Simulation summary

Task: estimate the DFT-LDA result for a two-dimensional crystal of GeSb₂S₄ (double layer, interlayer rotation 180°, S at the Sb top site).
Answer: N(E) within ~0.2 eV of EF 0.129 states/eV per atom

Task: estimate the rVV10 result for a two-dimensional crystal of GeGaSbTe₄ (bilayer, 0° twist, Te atop Sb) (remark: doubtful).
Answer: N(E) within ~0.2 eV of EF 0.690 states/eV per atom and binding energy per unit area between the two layers 0.482 J m⁻²

Q: What does optB88-vdW give for a two-dimensional crystal of HfSeTe (bilayer, 0° twist, Te atop Se)?
A: The N(E) within ~0.2 eV of EF is 0.209 states/eV per atom.

Task: estimate the PBE+D3(BJ) result for a two-dimensional crystal of Cr₂S₂Se (double layer, interlayer rotation 180°, S at the Cr top site).
Answer: N(E) within ~0.2 eV of EF 0.670 states/eV per atom, spin polarization near the Fermi level 14.57 % and largest local spin magnetic moment μ_spin 2.272 μB

Q: What does r2SCAN+rVV10 give for a two-dimensional crystal of TaS₂ (bilayer, 180° twist, S on top of S)?
A: The N(E) within ~0.2 eV of EF is 0.504 states/eV per atom.

Task: estimate the optB88-vdW result for a two-dimensional crystal of Tl₂PbGeTe₂ (double layer, interlayer rotation 180°, Te at the Tl top site).
Answer: N(E) within ~0.2 eV of EF 0.128 states/eV per atom and binding energy per unit area between the two layers 0.332 J m⁻²

Q: What does LDA (VWN) give for a two-dimensional crystal of SnSeTe (bilayer, 0° twist, Te atop Se)?
A: The N(E) within ~0.2 eV of EF is 0.439 states/eV per atom.

Task: estimate the DFT-LDA result for a sheet of NbS2 (two layers, parallel, S over S).
Answer: N(E) within ~0.2 eV of EF 0.833 states/eV per atom

Q: What does DFT-LDA give for a two-dimensional crystal of VS₂ (bilayer, 180° twist, S on top of S)?
A: The N(E) within ~0.2 eV of EF is 0.866 states/eV per atom, the spin polarization near the Fermi level is -10.97 % and the largest local spin magnetic moment μ_spin is 0.392 μB.

Q: What does PBE+D3(BJ) give for a sheet of NbSSe (two layers, turned 180°, Se over a hollow)?
A: The N(E) within ~0.2 eV of EF is 0.875 states/eV per atom and the binding energy per unit area between the two layers is 0.595 J m⁻².

Task: estimate the PBE+D3(BJ) result for a two-dimensional crystal of PtClBr (bilayer, 0° twist, Br atop Cl).
Answer: N(E) within ~0.2 eV of EF 2.010 states/eV per atom and binding energy per unit area between the two layers 0.235 J m⁻²

Task: estimate the DFT (PBE) result for a two-dimensional crystal of HfSTe (double layer, interlayer rotation 180°, S at the Hf top site).
Answer: N(E) within ~0.2 eV of EF 0.292 states/eV per atom

Q: What does PBE+D3(BJ) give for a two-dimensional crystal of Al₂GeI₂ (bilayer, 0° twist, I atop Ge)?
A: The N(E) within ~0.2 eV of EF is 0.213 states/eV per atom and the binding energy per unit area between the two layers is 0.273 J m⁻².

Q: What does SCAN give for a two-dimensional crystal of Ti₂Te₂P (bilayer, 180° twist, Te on top of Te)?
A: The N(E) within ~0.2 eV of EF is 0.406 states/eV per atom.

Q: What does PBE+D3(BJ) give for a two-dimensional crystal of CoO₂ (bilayer, 180° twist, O on top of O)?
A: The N(E) within ~0.2 eV of EF is 0.745 states/eV per atom, the spin polarization near the Fermi level is -77.19 %, the largest local spin magnetic moment μ_spin is 0.744 μB and the binding energy per unit area between the two layers is 0.236 J m⁻².

Task: estimate the revPBE+D3(BJ) result for a sheet of B2S2Te (two layers, turned 180°, S over S).
Answer: N(E) within ~0.2 eV of EF 0.283 states/eV per atom

Task: estimate the DFT-LDA result for a two-dimensional crystal of FeBr₂ (180°-twisted bilayer with Br directly above non-interfacial Br).
Answer: N(E) within ~0.2 eV of EF 0.874 states/eV per atom, spin polarization near the Fermi level -99.99 %, largest local spin magnetic moment μ_spin 3.479 μB and binding energy per unit area between the two layers 0.167 J m⁻²

Task: estimate the DFT-LDA result for a sheet of TaSe2 (two layers, parallel, Se over Se).
Answer: N(E) within ~0.2 eV of EF 0.818 states/eV per atom

Q: What does DFT-LDA give for a two-dimensional crystal of GaSb (double layer, interlayer rotation 180°, Sb at the Ga top site)?
A: The N(E) within ~0.2 eV of EF is 0.404 states/eV per atom and the binding energy per unit area between the two layers is 0.326 J m⁻².

Task: estimate the DFT-LDA result for a two-dimensional crystal of TiS₂ (bilayer, 0° twist, S atop Ti).
Answer: N(E) within ~0.2 eV of EF 0.170 states/eV per atom

Task: estimate the rSCAN result for a two-dimensional crystal of GeBiSbSe₄ (2L, θ = 0°, Se aligned over a deeper Se atom).
Answer: N(E) within ~0.2 eV of EF 0.051 states/eV per atom

Q: What does rev-vdW-DF2 give for a two-dimensional crystal of IrO₂ (180°-twisted bilayer with O directly above non-interfacial O)?
A: The N(E) within ~0.2 eV of EF is 0.875 states/eV per atom and the binding energy per unit area between the two layers is 0.331 J m⁻².

Task: estimate the DFT (PBEsol) result for a two-dimensional crystal of ZrCl (double layer, interlayer rotation 180°, Cl at the Zr top site) (remark: doubtful).
Answer: N(E) within ~0.2 eV of EF 0.250 states/eV per atom

Task: estimate the PBE+D3 result for a two-dimensional crystal of BiInPBr (double layer, interlayer rotation 180°, Bi at the P top site) (remark: doubtful).
Answer: N(E) within ~0.2 eV of EF 0.204 states/eV per atom

Task: estimate the revPBE result for a two-dimensional crystal of VSSe (bilayer, 0° twist, Se atop S).
Answer: N(E) within ~0.2 eV of EF 0.493 states/eV per atom, spin polarization near the Fermi level -2.26 % and largest local spin magnetic moment μ_spin 0.765 μB

Q: What does DFT-LDA give for a two-dimensional crystal of SiTe₂ (double layer, interlayer rotation 180°, Te at the Si top site)?
A: The N(E) within ~0.2 eV of EF is 0.449 states/eV per atom.

Q: What does PBE+D3(BJ) give for a two-dimensional crystal of Pt₃Se₄Te₂ (bilayer, 0° twist, Se atop Pt) (remark: doubtful)?
A: The N(E) within ~0.2 eV of EF is 0.268 states/eV per atom.

Task: estimate the DFT (PBE) result for a two-dimensional crystal of TiSe₂.
Answer: N(E) within ~0.2 eV of EF 0.306 states/eV per atom

Q: What does vdW-DF-cx give for a two-dimensional crystal of Al₂ZnS₄ (bilayer, 0° twist, S atop Al)?
A: The N(E) within ~0.2 eV of EF is 0.103 states/eV per atom.

Task: estimate the DFT-LDA result for a two-dimensional crystal of VTe₂ (bilayer, 180° twist, Te on top of Te).
Answer: N(E) within ~0.2 eV of EF 0.890 states/eV per atom, spin polarization near the Fermi level -4.35 % and largest local spin magnetic moment μ_spin 0.130 μB

Task: estimate the rev-vdW-DF2 result for a sheet of NbSe2 (two layers, turned 180°, Se over a hollow).
Answer: N(E) within ~0.2 eV of EF 0.907 states/eV per atom and binding energy per unit area between the two layers 0.416 J m⁻²